At the transition-state theory on RPBE//r²SCAN+rVV10 level, the etch step (*N)SiF3 + HF(g) + H2O(g) → *NH + H2O(g) + SiF4(g) (HF breaking the last Si-N back bond, with H2O as the proton's relay; once the site has reacted with 2 HF) on β-Si3N4(0001) with 6.0 OH and 6.0 NH per nm² (1.50 nm² cell) (remark: r2SCAN+rVV10 missed its lab check on barriers; the surface is metastable, as it has a lower form) shows a log10 of the rate constant of crossing the barrier in s⁻¹ (from the adsorbed state, 25 °C) of -11.3, a log10 of the rate constant of crossing the barrier in s⁻¹ (from the adsorbed state, 250 °C) of -1.5 and a log10 of the rate constant of crossing the barrier in s⁻¹ (from the adsorbed state, 600 °C) of 3.6.